Compound  System  Theory  Remark  Result
amorphous InGaZnO4 with 6.9 OH per nm²  MoO2Cl2 adsorbed on a full inhibitor layer of butanethiol (bound by BuSH + OH* → C4H9S* + H2O; 5.2 per nm²), less one molecule per cell,, 1.16 nm² cell, gas at 10 Pa  transition-state theory on HSE06-D3(BJ)//r2SCAN+rVV10  not checked against measurements; one patch of a glass that a learned potential made; the slab has a lower form; with estimated vibrations  log10(equilibrium coverage) of the molecularly adsorbed species at 400 °C, as a fraction of sites and with reactions neglected -7.9
amorphous SiO₂ after drying, with exposed, strained Si and a free OH coverage of 1.4 per nm²  reaction [C4H9S]* + MoO2Cl2 → Cl* + [C4H9S]MoO2Cl at a full inhibitor layer of butanethiol (bound by BuSH → C4H9S* + H*; 0.7 per nm²), supercell area 1.45 nm², p_gas = 10 Pa  transition-state theory on ωB97M-V//r2SCAN+rVV10  not checked against measurements; one patch of a glass that a learned potential made; the slab has a lower form; with estimated vibrations  log10 of the net rate per site in s⁻¹ at 250 °C, ignoring competing reactions -5.2; log10 of the net rate per site in s⁻¹ at 400 °C, ignoring competing reactions -4.2; log10 of the net rate per site in s⁻¹ at 550 °C, ignoring competing reactions -3.6